{"formula": "Ta4VMn5", "sg": "P4/mmm, No. 123", "xc": "r2SCAN", "volume [Å³/atom]": 14}
{"formula": "ordered InP0.75Sb0.25", "sg": "R3m, No. 160", "xc": "r2SCAN", "volume [Å³/atom]": 28}